Calculated properties

Crystal & Symmetry & Functional & Result \\
\hline
monoclinic VTiY₂O₆ & P2₁/c & r2SCAN+U & avg. on-site spring constant k of Y 206 N/m; avg. on-site spring constant k of Ti 342 N/m; avg. on-site spring constant k of V 262 N/m; avg. on-site spring constant k of O 183 N/m \\
hexagonal FeZr₆Te₂ & P-62m & r²SCAN & avg. on-site spring constant k of Zr 126 N/m; avg. on-site spring constant k of Fe 98 N/m; avg. on-site spring constant k of Te 163 N/m \\